DFT results

When LuP₃Zn₃ in #194 is calculated with r2SCAN, the normalized first moment of the occupied P 3p projected density of states about the VBM is -3.30 eV. When BaPbHgCl6 in P-31c is calculated with r²SCAN+rVV10, the normalized first moment of the occupied Hg 5d projected density of states about the VBM is -5.19 eV, the occupation n_3p per Cl atom is 5.6 and the normalized first moment of the occupied Cl 3p projected density of states about the VBM is -1.60 eV. When Br₈Cs₂HgPb₃ in #160 is calculated with r²SCAN+rVV10, the normalized first moment of the occupied Hg 5d projected density of states about the VBM is -4.19 eV, the occupation n_4p per Br atom is 5.5 and the normalized first moment of the occupied Br 4p projected density of states about the VBM is -1.91 eV. We ran r²SCAN+rVV10 on Cs2Mg3SnAs4 in Cm and found that its normalized first moment of the occupied As 4s projected density of states about the VBM is -9.97 eV, its occupation n_4p per As atom is 4.5 and its normalized first moment of the occupied As 4p projected density of states about the VBM is -1.72 eV. We ran r²SCAN+rVV10 on Ba₃InSb₃ in #64 and found that its normalized first moment of the occupied Sb 5s projected density of states about the VBM is -8.34 eV, its occupation n_5p per Sb atom is 4.5 and its normalized first moment of the occupied Sb 5p projected density of states about the VBM is -1.31 eV. We ran r²SCAN+rVV10 on Br₃INp in #51 and found that its normalized first moment of the occupied Br 4p projected density of states about the VBM is -2.48 eV. When As2TeSe2 in C2/m is calculated with r²SCAN+rVV10, the normalized first moment of the occupied Te 5p projected density of states about the VBM is -2.63 eV, the occupation n_4p per Se atom is 4.3 and the normalized first moment of the occupied Se 4p projected density of states about the VBM is -2.84 eV. We ran r²SCAN+rVV10 on As₃Cs₆Ga in #11 and found that its normalized first moment of the occupied As 4s projected density of states about the VBM is -9.22 eV, its occupation n_4p per As atom is 4.5 and its normalized first moment of the occupied As 4p projected density of states about the VBM is -0.86 eV. We ran r²SCAN+rVV10 on BiBr₄Cs in #14 and found that its normalized first moment of the occupied Br 4p projected density of states about the VBM is -1.43 eV. We ran r²SCAN+U+rVV10 on CsBiMn2I8 in R-3 and found that its normalized first moment of the occupied Mn 3d projected density of states about the VBM is -3.79 eV, its occupation n_5p per I atom is 5.5 and its normalized first moment of the occupied I 5p projected density of states about the VBM is -1.65 eV. We ran r²SCAN+rVV10 on CuLaSrTe₃ in #11 and found that its normalized first moment of the occupied Te 5s projected density of states about the VBM is -10.85 eV, its occupation n_5p per Te atom is 4.8 and its normalized first moment of the occupied Te 5p projected density of states about the VBM is -2.46 eV. We ran r²SCAN+rVV10 on ClGdI₂ in #12 and found that its normalized first moment of the occupied Cl 3p projected density of states about the VBM is -2.87 eV. When GaK₃Te₃ in #14 is calculated with r²SCAN+rVV10, the normalized first moment of the occupied Te 5s projected density of states about the VBM is -9.88 eV, the occupation n_5p per Te atom is 4.8 and the normalized first moment of the occupied Te 5p projected density of states about the VBM is -1.15 eV. When Br₆HgTl₄ in #128 is calculated with r²SCAN+rVV10, the normalized first moment of the occupied Br 4p projected density of states about the VBM is -1.84 eV. When BaCuSe₂TeY in #63 is calculated with r²SCAN+rVV10, the normalized first moment of the occupied Te 5s projected density of states about the VBM is -11.16 eV, the occupation n_5p per Te atom is 4.9, the normalized first moment of the occupied Te 5p projected density of states about the VBM is -2.78 eV, the occupation n_4p per Se atom is 5.0 and the normalized first moment of the occupied Se 4p projected density of states about the VBM is -2.79 eV. When AtBr₅Tl₆ in #12 is calculated with r²SCAN+rVV10, the normalized first moment of the occupied Br 4p projected density of states about the VBM is -2.14 eV.